Computed values

Q: What does r2SCAN+rVV10 give for barium and niobium co-doped tetragonal-phase ZrO2 (P42/nmc), at 6.25% and 12.5% of cation sites, respectively (σ = 0, single SQS configuration, Zr26Nb4Ba2O64) (remark: the tetragonal cell is distorted, and is tetragonal only on average)?
A: The average Bader charge per Nb atom is 2.85 e, the average Bader charge per Zr atom is 2.69 e, the average Bader charge per Ba atom is 1.56 e and the average Bader charge per O atom is -1.32 e.